Calculated properties

When a primary Te recoil in diantimony tritelluride (tetradymite structure, bonded to 6 Sb, 140-atom cell at 0 K, at r2SCAN+rVV10's lattice, kicked along [0.07 -1 0.93 0.13], 47° from pointing at a bonded neighbour, on a line that passes 1.9 Å from the Te atom 4.0 Å ahead) is calculated with r2SCAN molecular dynamics (remark: not checked against measurements; from the kinematics of one head-on collision with a free atom), the minimum H ion energy to give the threshold recoil (for any lasting damage) is 402 eV, the minimum He ion energy to give the threshold recoil (for any lasting damage) is 106 eV, the minimum B ion energy to give the threshold recoil (for any lasting damage) is 43.4 eV, the minimum F ion energy to give the threshold recoil (for any lasting damage) is 27.7 eV, the minimum Ar ion energy to give the threshold recoil (for any lasting damage) is 17.2 eV and the minimum As ion energy to give the threshold recoil (for any lasting damage) is 13.4 eV.
We ran r2SCAN molecular dynamics on a primary W recoil in tungsten(IV) selenide (2H polytype, bonded to 6 Se, 150-atom cell at 0 K, at r2SCAN+rVV10's lattice, kicked about 3° off [-1010], 38° from pointing at a bonded neighbour, on a line that passes 1.6 Å from the W atom 2.9 Å ahead) (remark: not checked against measurements; from the kinematics of one head-on collision with a free atom) and found that its minimum H ion energy to give the threshold recoil (for any lasting damage) is 1890 eV, its minimum He ion energy to give the threshold recoil (for any lasting damage) is 492 eV, its minimum B ion energy to give the threshold recoil (for any lasting damage) is 195 eV, its minimum F ion energy to give the threshold recoil (for any lasting damage) is 121 eV, its minimum Ar ion energy to give the threshold recoil (for any lasting damage) is 69.9 eV and its minimum As ion energy to give the threshold recoil (for any lasting damage) is 49.8 eV.